{"compound": "a single Al adatom at an A step (with a square microfacet) of Au(111)", "method": "r²SCAN+rVV10", "remark": "the adatom is metastable, as it's lower once it enters or rearranges the surface", "energy change for attachment to the step from the lower terrace, relative to the terrace site [eV]": -0.970}
{"compound": "adsorbed NH2 on Ir(111) with preadsorbed O at 9.7 atoms/nm²", "system": "1.03 nm² of surface per periodic cell", "method": "rev-vdW-DF2", "remark": "the layer rearranges into a higher form than its reference, and a lower one may exist; the search may have missed a lower arrangement of the layer", "shortest N–Ir bond length between adsorbate and surface [Å]": 2.09, "largest N-H bond length inside the adsorbate [Å]": 1.03}
{"compound": "GeSi₃", "space_group": "P4̄m2, #115", "system": "cerium atom occupying a germanium lattice site, an ordered alloy", "method": "DD-RSH-CAM", "remark": "this method missed its lab check", "maximum stable charge state [e]": 1, "lowest stable charge state [e]": -1}
{"compound": "α-quartz germanium dioxide", "space_group": "P3121, trigonal", "system": "Cd incorporated on the Ge sublattice (Cd_Ge)", "method": "DD-RSH-CAM", "remark": "not converged with the cell's size; the host's gap may be too wide", "E(+1/+3) - E_VBM [eV]": 3.41, "E_CBM - E(+1/+3) [eV]": 4.96}
{"compound": "bare AlN(10-10)", "system": "ordered monolayer of the phosphonic acid C11H23O3P (R-PO(OH)2 → RPO3H* + H*, R = undec-10-enyl, H* on a surface anion), 2.59 molecules per nm², 2 per cell", "method": "rev-vdW-DF2", "remark": "this kind of calculation missed its lab check; protons moved, so the layer isn't quite the equation's product", "d_SAM (top uncoated-surface atom to top adsorbate atom, excl. H) [Å]": 9.5}
{"compound": "α-cristobalite SiO2(101) with a single-silanol surface concentration of 4.9 × 10¹⁴ cm⁻²", "system": "reaction O-AlEt2* + H2 → O-AlHEt* + C2H6 (co-reactant's ligand exchange; following O-H* + AlEt3 → O-AlEt2* + C2H6; the grafted Al is bonded to one O and one OH of the surface), calculated in a cell of 1.63 square nanometers", "method": "rev-vdW-DF2//r²SCAN+rVV10", "remark": "not checked against measurements; includes a rearrangement after desorption", "E_des of the gas-phase product [eV]": -0.36}
{"compound": "monoclinic hafnium oxide", "space_group": "P21/c, monoclinic", "system": "Nb-H pair (Nb_Hf–H_i), charge +1, spin 1/2, about C1 symmetry, nucleus: Hf with 7 O at 2.04 to 2.24 Å, 3.38 Å from the atom with the most spin", "method": "DD-PBE0 on HSE06 geometries", "atomic spin population (Voronoi partitioning) [electrons]": 0.006}
{"compound": "amorphous In-Ga oxide (In:Ga = 2:1)", "system": "O atom (bonded to 3 In and 1 Ga at 1.97 to 2.41 Å), defect-free, quenched sample 8", "method": "r2SCAN", "remark": "such values missed their lab check; a learned potential made the glass", "¹⁷O quadrupole coupling constant (C_Q) [MHz]": -2.97, "electric-field-gradient (EFG) asymmetry η": 0.73}
{"compound": "carbon (C)", "space_group": "Fd-3m, cubic", "system": "Ge-C pair (Ge_C–C_i), charge +1, spin 1/2, about C1 symmetry, nucleus: C with 4 C at 1.52 to 1.56 Å, 2.28 Å from the atom with the most spin", "method": "HSE06", "¹³C Fermi contact term a [MHz]": 25.6, "axial component b of the carbon-13 hyperfine tensor (A∥ = a + 2b) [MHz]": 2.93, "atomic spin population (Voronoi partitioning) [electrons]": 0.022, "spin-up minus spin-down s occupation in the atom's PAW sphere [electrons]": 0.004, "atomic p spin population ρ_p (PAW sphere) [electrons]": 0.012}
{"compound": "(100)-oriented germanium (2×1 surface, 1 OH + 1 H on each dimer, all OH on one side of the dimer row)", "system": "etch step (*Ge)2(*GeH)Ge(OH) + HBr(g) → (*Ge)2GeBr(OH) + *GeH2 (HBr breaking the Ge-Ge dimer bond), Ge centre, initial d(Ge–O) = 1.80 Å, d(Ge–Ge) = 2.44, 2.45, 2.51 Å, breaking the bond initially 2.51 Å long, 1.28 nm² cell", "method": "rev-vdW-DF2//r²SCAN+rVV10", "remark": "not checked against measurements; a proton is already shared or passed in the adsorbed state", "ΔE_ads prior to reaction (< 0 when bound) [eV]": -1.01}
{"compound": "diamond cubic silicon", "system": "Pt-Li pair (Pt_Si–Li_i), net magnetization 0 μB (q = +1), 1 μB (q = 0)", "method": "HSE06 + one-dimensional multiphonon theory", "remark": "the spin is unsure; from an extrapolated curve; other routes probably dominate; such values missed their lab check badly, and real capture can be far faster", "direct MPE electron capture cross section at 300 K (initial charge +1) [cm²]": 2e-23, "direct MPE electron capture cross section at 450 K (initial charge +1) [cm²]": 1.5e-21, "electron capture coefficient C_n at 300 K by direct multiphonon capture, initial charge state +1 [cm³/s]": 4.1e-16, "local Arrhenius activation energy of the electron-capture cross-section σ_n at about 300 K, trap charge +1 before capture [eV]": 0.28}
{"compound": "Si0.5Ge0.5(100) surface with OH on the Si atom and H on the Ge atom of every dimer, on alternating sides of the dimer row", "system": "etch step (*Ge)(*GeH)(*Si)Si(OH) + HF(g) + HF(g) → (*Ge)(*Si)SiF(OH) + *GeH2 + HF(g) (HF breaking the Si-Ge dimer bond, with a second HF as the proton's relay), reactant geometry at Si: r(Si–O) = 1.66, r(Si–Si) = 2.36, r(Si–Ge) = 2.40 and 2.46 Å, scissile bond 2.46 Å, A_cell = 1.22 nm²", "method": "HSE06-D3(BJ)//r²SCAN+rVV10", "remark": "r2SCAN+rVV10 missed its lab check on barriers; a higher saddle may lie on the way; one random arrangement of the alloy", "energy barrier from the adsorbed reactants to the transition state [eV]": 1.73}
{"compound": "decomposition of CH3CH2OH* into CH3CH2O* and H* over Rh(111) with MeCp preadsorbed at 1.9 × 10¹⁴ cm⁻²", "system": "1.57 nm² of surface per periodic cell", "method": "harmonic transition-state theory on r²SCAN+rVV10//rev-vdW-DF2", "remark": "the same calculation in rev-vdW-DF2 missed its lab check on clean surfaces' barriers; the slab's lower magnetic state isn't used", "200 °C forward rate constant, log10(k/s⁻¹)": 7.5, "300 °C forward rate constant, log10(k/s⁻¹)": 8.4, "400 °C forward rate constant, log10(k/s⁻¹)": 9.0, "log10 k_b (s⁻¹ per site, unit coverages) at 300 °C": 5.7}
{"compound": "anatase titanium dioxide", "system": "Al-F pair (Al_Ti–F_O), charge +1, spin 1/2, about C1 symmetry, nucleus: O with 1 Al at 1.94 Å and 2 Ti at 2.07 to 2.28 Å, with the most spin", "method": "HSE06", "remark": "a lower, rearranged state exists", "principal component of A(¹⁷O) with the smallest absolute value [MHz]": 79.2, "¹⁷O principal hyperfine coupling constant (middle by magnitude) [MHz]": 80.4, "principal component of A(¹⁷O) with the largest absolute value [MHz]": -312, "core-polarization contribution to the ¹⁷O isotropic hyperfine coupling constant [MHz]": 112}
{"compound": "amorphous indium-gallium oxide (1:2 In:Ga)", "system": "O atom (neighbours Ga at 1.85 Å (which has 5 O), Ga at 1.93 Å (5 O), In at 2.18 Å (5 O)), defect-free quenched configuration #1, spectral broadening 1 eV, measured ZnO peak used as the energy calibration standard", "method": "LAK with a full core hole on r²SCAN geometries", "remark": "such values missed their lab check; a learned potential made the glass", "O K-edge XANES onset energy at σ = 0.25 Mb [eV]": 532.27, "centroid energy of the O K-edge absorption spectrum between 528 and 548 eV [eV]": 538.66, "E_peak (O K-edge XAS, peak 1 of 3) [eV]": 535.0, "energy of the 2nd of 3 peaks in the O K-edge XANES [eV]": 540.3, "energy of the 3rd of 3 peaks in the O K-edge XAS spectrum [eV]": 544.2}
{"compound": "substitutional Be on the Ta site in amorphous Ru37Ta37N26", "system": "avg. over sites", "method": "r2SCAN", "remark": "not checked against measurements; a learned potential made the glass; only 1 site gave a value; sites were chosen for an easy hop of the host's atom", "migration barrier into a neighboring Ta vacancy [eV]": 0.05}
{"compound": "F at the coincidence interface of Cu(111) with C-terminated 3C-SiC(-1-1-1)", "system": "one solute atom per 0.72 nm², matched at 13:9 surface cells, rotated by 13.9°, SiC strained by -1.4% and -1.4%", "method": "r2SCAN", "remark": "not checked against measurements; an idealized interface, with no sites tried inside the SiC", "E_seg,FS (solute, bulk Cu substitutional site to Cu fracture surface, negative if bound) [eV]": -2.43}
{"compound": "rhenium (Re)", "space_group": "P63/mmc, hexagonal", "system": "vacancy-mediated Mg diffusion, substituting for Re, as a complex with a vacant Re site", "method": "RPBE on r²SCAN geometries", "remark": "the same calculation in r2SCAN missed its lab check on differences between solutes", "activation energy for diffusion including vacancy formation, thermal equilibrium vacancies [eV]": 4.51, "activation energy of diffusion at a fixed vacancy concentration [eV]": 1.39}
{"compound": "amorphous gallium-zinc oxide (1:2 Ga:Zn)", "system": "Zn atom (bonded to 4 O; 3.45 Å from the defect) at interstitial H (charge +1; as a hydroxyl; nearest metals Zn at 2.3 Å, Zn at 2.5 Å, Ga at 2.6 Å, Zn at 2.8 Å and Zn at 2.9 Å)", "method": "HSE06 on r²SCAN geometries", "remark": "such values missed their lab check; a learned potential made the glass", "C_Q(⁶⁷Zn) [MHz]": 21.5}
{"compound": "the reaction Ni(acac)2* → Ni(acac)* + acac* on Al-terminated Ni2Al3(10-11)", "system": "acac: acetylacetonate", "method": "harmonic transition-state theory on rev-vdW-DF2", "remark": "this method missed its lab check on barriers", "200 °C forward rate constant, log10(k/s⁻¹)": 10.7, "300 °C forward rate constant, log10(k/s⁻¹)": 11.0, "400 °C forward rate constant, log10(k/s⁻¹)": 11.2, "log10 k_b (s⁻¹ per site, unit coverages) at 300 °C": -0.4, "log10 of the reaction probability per gas-surface collision at 300 °C": 0.0}
{"compound": "hafnium carbide (HfC)", "space_group": "Fm-3m, cubic", "system": "solute Ni atoms, element-rich limits at μ_i = μ_i(pure element) or where a vacancy formation energy reaches zero, other compounds neglected", "method": "optB86b-vdW on r²SCAN geometries", "remark": "the same calculation in r2SCAN missed its lab check", "activation energy for C-vacancy-mediated diffusion at equilibrium under Hf-rich conditions, referenced to the most stable site [eV]": 2.97, "equilibrium activation energy Q for diffusion via C vacancies in the C-rich limit, measured from its lowest-energy site [eV]": 4.39}
{"compound": "decomposition of HCOOH* into CHOH* and O* over Ru(0001) with MeCp preadsorbed at 1.9 × 10¹⁴ cm⁻²", "system": "1.59 nm² of surface per periodic cell", "method": "r²SCAN+rVV10//rev-vdW-DF2", "remark": "the same calculation in rev-vdW-DF2 missed its lab check on clean surfaces' barriers; an adsorbed state may be short-lived", "reverse activation barrier from the separately adsorbed products [eV]": 1.39}
{"compound": "pristine copper (111) substrate", "system": "adsorbed product of the step SiH2* → SiH* + H* (earlier: SiH4 dissociates at its bond to H, then the fragment gives H to the face), 1.14 nm⁻² coverage", "method": "r²SCAN on r²SCAN+rVV10 geometries", "remark": "the product may have lower forms", "work function with the adsorbate present [eV]": 4.79}
{"compound": "cubic indium oxide", "system": "Mn incorporated on the In sublattice (Mn_In), at the In site with 6 O neighbors (average distance 2.18 Å), spin moment 3 μB in the +1 charge state and 4 μB in the 0 charge state, with the 0 charge state in a metastable structure", "method": "DD-r²SCAN", "E(0/+1) - E_VBM [eV]": 2.20, "donor ionization energy (0/+1) [eV]": 1.32}